Simulation summary

According to r2SCAN molecular dynamics, the recoil ejection of O from the surface of uncovered (-111) face of ZrO2 in the monoclinic phase (outermost O atom with 2 O-Zr bonds to the surface, 10.6 eV recoil along the outward surface normal, 1.33 nm² cell, 0 K, single trajectory) has an O restoring force (t = 4.9 fs) of 5.32 eV/Å, an O restoring force (t = 10.56 fs) of 5.43 eV/Å, an O restoring force (t = 16.35 fs) of 3.15 eV/Å, an O restoring force (t = 24.68 fs) of 1.63 eV/Å, an O restoring force (t = 34.19 fs) of 1.15 eV/Å and an O restoring force (t = 44.9 fs) of 0.82 eV/Å.

According to DFT (PBEsol), Pca2₁ Hf0.5Zr0.5O2 with 6.25% Y on cation sites, compensated by vacancies on 1.56% of O sites ((111) film biaxially strained by +2%, one Hf15Zr15Y2O63 SQS, P reversal in 32 f.u., lowest path found, path unconstrained) (remark: not checked against measurements) has a polarization reversal barrier of 18.3 meV per formula unit.

At the rev-vdW-DF2 level, the reaction CH2CH* → CH2* + CH* on Si-terminated tetragonal MoSi2(112) (remark: the surface itself rearranges) shows a d_TS(C–C) of the breaking bond of 1.87 Å, a ν_imag of the transition state (magnitude, slab frozen) of 358 cm⁻¹, a q_ads(TS), net Bader charge of -1.93 e and a ZPE difference between transition state and initial state of -0.06 eV.

According to r2SCAN+rVV10, the reaction Si-O + H2 → Si-H + H-O of one molecule with one Si-O bond in vitreous SiO2 (one site chosen for a low-lying TS, d(Si–O) = 1.62 Å, ∠Si–O–Si = 132°, 4 O on the attacked Si, 2 Si on the leaving O) (remark: a learned potential made the glass) has a ΔE_ZPE (free gas + empty glass → pre-reactive complex) of 0.06 eV, a zero-point energy correction to the transition-state energy relative to the free gas and the empty glass of 0.11 eV and a ZPE-corrected minus uncorrected reaction energy (both measured from the free gas and the empty glass) of 0.25 eV.

At the harmonic transition-state theory on RPBE//rev-vdW-DF2 level, the reaction Ru(C2H5)Cp(CO)2* → Ru(cyclo[CCHCHCHCH])(C2H5)(CO)2* + H* on Ru(0001) precovered with 5.0 O per nm² (1.59 nm² cell) (remark: may be too fast, as any rise to the separated fragments isn't counted) shows a decadic logarithm of the reactive sticking coefficient at 300 °C in the absence of blocking by the layer of -15.2.

At the a collision-limit estimate on ωB97M(2)//PBE0-D3(BJ) with Lindemann falloff level, the gas-phase reaction Pt(CH3)2(cod) → Pt(CH3)(cod) + CH3 (cod: 1,5-cyclooctadiene) (remark: not checked against measurements) shows an upper bound on the rate constant as log10(k/s⁻¹), 300 °C, 100 Pa N2 of -8.9.

According to hybrid DFT (HSE06), phosphorus at an interstitial site in tetragonal GeO2 has a minimum P–O interatomic distance in charge state +5 of 1.52 Å and a minimum P–O interatomic distance in charge state +3 of 1.58 Å.

According to transition-state theory on r2SCAN+rVV10, HfCl4 adsorbed on a full inhibitor layer of trimethoxy(propyl)silane (bound by Si(nPr)(OMe)3 + H* → SiC5H13O2* + CH4O; 1.6 per nm²) on amorphous Ta2O5 with 4.7 OH/nm² (surface cell area 1.27 nm², p = 10 Pa) (remark: not checked against measurements; one patch of a glass that a learned potential made; the slab has a lower form; with estimated vibrations) has a lg θ_eq for molecular adsorption at 250 °C, with no reactions considered of -0.1.

According to DFT (r2SCAN), a Ga atom (bonded to 4 O; 3.77 Å from the defect) at an O vacancy holding one H (charge -1; as H on metal; the missing O was bonded to 2 In and 1 Ga; nearest metals In at 1.9 Å, Ga at 2.1 Å, In at 2.3 Å, Zn at 2.7 Å and Zn at 3.2 Å) in amorphous 2:1:1 indium-gallium-zinc oxide (remark: not checked against measurements; a learned potential made the glass; it may ionize in a larger cell; metals trap two of the electrons, and in HSE06 such forms are almost never as stable as charge +1; without the cell's charged background, about 0.2 eV higher per unit of positive charge; with the core hole its sign may differ) has a Ga 1s BE shift (initial state only) vs. mean Ga BE of the defect-free film of 0.33 eV and a Ga 1s BE shift (initial state only, same atom, defective minus pristine) of 0.01 eV.

At the rev-vdW-DF2//r2SCAN+rVV10 level, ZnEt2 adsorbed on fluorinated α-Al2O3(0001), with 15.3 bridging F per nm² (molecular adsorbate, areal density 0.73 nm⁻²) (remark: not checked against measurements) shows an electronic adsorption energy ΔE_ads, exothermic negative of -0.34 eV.

According to RPBE//rev-vdW-DF2, the reaction HCO* → CH* + O* on Co(0001) has a barrier height from the adsorbed reactant to the transition state of 0.79 eV.

According to optB88-vdW//r2SCAN+rVV10, the reaction BCl3 → BCl2* + Cl* on amorphous HfO2 with 6.7 OH/nm² (surface cell area 1.19 nm²) (remark: not checked against measurements; one patch of a glass that a learned potential made; other bonds change too) has an E(adsorbed products) − E(separated reactants) of -2.04 eV.